DFT results

DFT (PBEsol) run on ordered Sr0.8Ca0.2S [I4/mmm], (1 0 0) slab, 6.3 Å thin film finished: E_surf = 0.96 J/m^2